DFT (r2SCAN) predicts that the (11-20) surface plane of CaScCu2Ga2 [P-3m1] (6.4 Å thin film) has a DOS near EF (about ±0.2 eV) of 0.724 states/eV per atom.

DFT (r2SCAN) gives the (110) surface plane of MoMn2Ga [P4/mmm] (8.4 Å thin film) (remark: doubtful) a DOS near EF (about ±0.2 eV) of 0.681 states/eV per atom, a spin polarization near the Fermi level of 3.61 % and a maximum local spin moment of 3.716 μB.